Calculated properties

Calculations on Y3RuNi2 (P4/mmm) (on the lattice of Y3RuAu2) with r2SCAN yield a nearest-neighbor distance averaged over all atoms of 3.015 Å and a Ni-site bond length averaged over the 14 nearest neighbours of 3.258 Å.